Calculated properties

Ga4AlAs4Sb (11-20) (R3m), slab thickness = 6.1 Å
functional: optPBE-vdW
EA: 4.86 eV

RbIO2F2 (rubidium difluoroiodate) (Pca2_1), (100) facet, slab thickness = 12.7 Å
functional: r2SCAN+rVV10
EA: 2.04 eV

In4GaAs3Sb2 (R3m), (11-20) surface, 6.6 Å film
functional: PBEsol
EA: 4.56 eV

Ca4PbTe5 (I4/mmm), (001) surface, 15.8 Å film
functional: HSE06
EA: 2.86 eV